First-principles data

Compound & Space group & Case & Method & Remark & Cell volume per atom [Å³/atom] \\
\hline
CuFeSi & Cmcm & - & HSE & - & 12.4 \\
Sr3MoSe6 & C2/m & - & GGA-PBEsol & - & 28.4 \\
AuLuP$_{2}$ & P4/nmm & - & GGA-PBEsol & - & 17.4 \\
MnFeCo3Ni3 & Cccm & +2% biaxial strain in the (001) plane & MEAM (force field) & - & 11.4 \\
AsBaMoO$_{6}$ & P$\bar{3}$1m & - & r²SCAN & - & 14.5 \\
Ag$_{3}$GeLa$_{3}$Si$_{2}$ & P$\bar{6}$2m & - & HSE & - & 23.2 \\
As$_{2}$CdLa$_{2}$O$_{2}$Zn & P$\bar{4}$m2 & - & HSE & - & 20.0 \\
LiCd2GaSe4 & I-4 & - & MACE-MPA-0 (machine-learned potential) & - & 26.9 \\
ordered Sn$_{0.4}$Ge$_{0.3}$Si$_{0.3}$ & Imm2 & -3% biaxial strain in the (001) plane & PET-OMat-S (machine-learned potential) & - & 26.5 \\
LuBiC3N6 & R3 & - & r²SCAN & - & 16.3 \\
CrGe$_{4}$TaTi$_{4}$ & P3m1 & - & HSE & doubtful & 18.4 \\
Ba2LuGaAu2Te6 & C2/m & - & PET-OMat-S (machine-learned potential) & - & 31.4 \\